When interstitial Hf in monoclinic HfO<sub>2</sub> (total magnetization (μB): 0 for q = +2, 1 for q = +1) is calculated with DD-r2SCAN, the generalised configuration coordinate offset ΔQ between the +2 and +1 charge states is 2.53 amu^½ Å and the maximum displacement of any atom between the q = +2 and q = +1 geometries is 0.13 Å. We ran transition-state theory on optB88-vdW//r2SCAN+rVV10 on the reaction Hf(NMe2)4 → Hf(NMe2)3* + NMe2* (Hf(NMe2)4 = tetrakis(dimethylamido)hafnium) at a full inhibitor layer of diethyl sulfide (bound by Et2S → C2H5S* + C2H5*; 2.5 per nm²) on bare (0001) face of ruthenium (1.57 nm² slab cell, gas phase at 10 Pa) (remark: not checked against measurements; a product has no bond to the surface, and might desorb; an unconfirmed saddle; includes a rearrangement of the surface; the inhibitors move aside, over an unknown barrier; the product can fall back, so it assumes a further step that takes 1 s; with estimated vibrations) and found that its log10(r<sub>net</sub> / s⁻¹) per site at 150 °C, competing reactions neglected is -16.1, its log10(r<sub>net</sub> / s⁻¹) per site at 250 °C, competing reactions neglected is -16.9 and its log10(r<sub>net</sub> / s⁻¹) per site at 350 °C, competing reactions neglected is -17.4. We ran binary-encounter-Bethe (BEB) theory on Hartree-Fock orbitals with an ωB97M-V threshold on gaseous CHFBrI (name: bromofluoroiodomethane) (remark: not checked against measurements) and found that its maximum of the total ionization cross section σ<sub>ion</sub>(E) for electron collisions is 11.4 Å² and its electron energy E<sub>max</sub> at peak ionization cross section is 68 eV. We ran scalar-relativistic r2SCAN on a free pair of neutral iodine and tungsten atoms (lowest state found, E(AB) − E(A) − E(B)) (remark: not checked against measurements; lacks spin-orbit coupling, which matters here) and found that its interaction potential at an internuclear distance of 1.2 Å is 134.1 eV, its interaction potential at an internuclear distance of 1.3 Å is 89.91 eV, its interaction potential at an internuclear distance of 1.4 Å is 60.52 eV, its interaction potential at an internuclear distance of 1.5 Å is 39.79 eV, its interaction potential at an internuclear distance of 1.6 Å is 25.84 eV and its interaction potential at an internuclear distance of 1.8 Å is 9.653 eV. We ran LAK + Boltzmann transport with a constant mean free path on Nb2CAs MAX phase [P63/mmc] (r2SCAN structure) (remark: the same calculation in r2SCAN missed its lab check) and found that its single-band carrier concentration at 295 K from the absolute value of the mean R<sub>H</sub> is 7.14 ×10²² cm⁻³ and its Hall mobility at 295 K divided by the mean free path in nm is 0.685 cm²/Vs. When thermal (plasma-free) ALD of Mo on Mo(110), MoI<sub>4</sub> + CH<sub>3</sub>CH<sub>2</sub>OH chemistry (doses: 10 Pa for 2 s then 100 Pa for 10 s, with 5 s purges) is calculated with a mean-field microkinetic model on optB88-vdW//rev-vdW-DF2 (worse than guessing on published processes) (remark: this model missed its lab check; no growth of Mo; that may be false, as this functional puts deposition too far uphill), the net Mo growth per cycle at 200 °C is 0.0084 atoms/nm². When the MoBr⁻ + CO⁺ ion-pair channel of gas-phase MoBr(CO) under electron impact is calculated with r2SCAN-D4//ωB97X-D3(BJ) (remark: not checked against measurements), the thermodynamic energy threshold E<sub>thr</sub> at 0 K is 14.17 eV. We ran PBEsol + Kubo-Greenwood on randomly distributed substitutional C on N sites in Ta<sub>2</sub>N [P-3m1] (N-site fraction 9%, overall site fraction 3.0/100, no phonons, direction-averaged) (remark: not checked against measurements; the extrapolation to zero broadening is over 20% unsure; unreliable and perhaps mostly an artifact, as the method gives even the perfect crystal a sizable resistivity) and found that its ρ<sub>0</sub> is 2.9 micro-ohm cm and its residual resistivity per unit defect concentration is 0.96 μΩ cm per % of sites. We ran RPBE on Sn_3 cluster on the bare TiN(111) surface with Ti as the outermost layer (lowest-energy isomer identified, without surface reaction) (remark: the same calculation in r2SCAN+rVV10 missed its lab check; a much lower form may have been missed; the program warned about an electronic state; the slab's magnetism may be an artefact) and found that its E<sub>b</sub>/n relative to isolated adatoms (positive = attractive) is 0.11 eV and its energy cost of splitting off one atom as an isolated adatom is 0.07 eV. When Ta(NH<sub>2</sub>)Cl(a) + H(a) → Ta(NH<sub>2</sub>)(a) + HCl(a) on an ε-TaN(10-11) slab terminated by N atoms is calculated with harmonic transition-state theory on r2SCAN+rVV10//rev-vdW-DF2 (remark: the same calculation in rev-vdW-DF2 missed its lab check on barriers; freeing the products takes more than this barrier; only an estimate, as no saddle converged; a reactant or product has no intact minimum), the log10 of the site-normalized forward rate constant in s⁻¹ at unit coverages, 200 °C is -21.0, the log10 of the site-normalized forward rate constant in s⁻¹ at unit coverages, 300 °C is -15.0 and the log10 of the site-normalized forward rate constant in s⁻¹ at unit coverages, 400 °C is -10.8. When the second transition state in the aqueous cleavage of the Si-Si bond of Si(SiH3)2(OH)-SiH3 (a cluster model of silicon) by OH⁻ (1 further explicit water, etchant at 1 mol/L, associative path; at this point: Si-Si breaks) is calculated with B3LYP-D4/C-PCM, the interatomic distance r(Si-Si) for the bond to the departing group is 2.745 Å and the imag. freq. (abs. value) is 82 cm^-1. When an isolated pair of neutral Ag and Ir atoms (lowest electronic state found, classical scattering by the repulsive part of the potential, by centre-of-mass energy) is calculated with scalar-relativistic MP2 (remark: not checked against measurements), the diffusion cross-section Q⁽¹⁾ at E = 100 eV is 5.29 Å² and the diffusion cross-section Q⁽¹⁾ at E = 300 eV is 3.49 Å².